First-principles data

We ran r²SCAN on an O atom (bonded to 1 In, 1 Ga and 1 Zn at 1.86 to 2.09 Å) in amorphous InGaZnO4 of low density (5.24 g/cm³) (defect-free, quenched sample 5) (remark: such values missed their lab check; a learned potential made the glass) and found that its ¹⁷O quadrupole coupling C_Q (eQV_zz/h) is 5.89 MHz and its quadrupolar asymmetry parameter ηQ is 0.26.